orthorhombic BaClO2Sb (Cmcm), Te at the Sb position (TeSb)
functional: r2SCAN with HSE06 band edges
remark: further charges may be stable
zero-phonon line energy E_ZPL for capture of a hole by the defect with charge -1: 2.65 eV
reorganization energy for hole capture by the q = -1 defect: 1.64 eV
mean phonon energy ħω for hole capture at q = -1: 29 meV
S (Huang–Rhys, lower bound) for h⁺ capture at q = -1: 55.8
classical activation barrier to radiationless hole capture at a centre of charge -1: 0.15 eV
emission peak energy for radiative hole capture in charge state -1: 1.00 eV

cubic HfO8W2, W antisite on the Hf site (WHf)
functional: r2SCAN with HSE06 band edges
zero-phonon line energy E_ZPL for capture of a hole by the defect with charge +1: 3.02 eV
reorganization energy for hole capture by the q = +1 defect: 0.67 eV
mean phonon energy ħω for hole capture at q = +1: 107 meV
classical activation barrier to radiationless hole capture at a centre of charge +1: 2.06 eV
emission peak energy for radiative hole capture in charge state +1: 2.35 eV
full width at half maximum of the emission band at 300 K for hole capture at charge +1: 0.64 eV

tetragonal LaNbO4, vanadium at the Nb position
functional: r2SCAN with HSE06 band edges
remark: further charges may be stable
zero-phonon line energy E_ZPL for capture of a hole by the defect with charge -1: 4.29 eV
classical activation barrier to radiationless hole capture at a centre of charge -1: 2.52 eV
emission peak energy for radiative hole capture in charge state -1: 3.25 eV

molybdenite (MoS2) (P6_3/mmc), Ti at the Mo position (TiMo)
functional: HSE06
zero-phonon line energy E_ZPL for capture of a hole by the defect with charge -2: 0.78 eV
reorganization energy for hole capture by the q = -2 defect: 0.02 eV
emission peak energy for radiative hole capture in charge state -2: 0.77 eV
full width at half maximum of the emission band at 300 K for hole capture at charge -2: 0.07 eV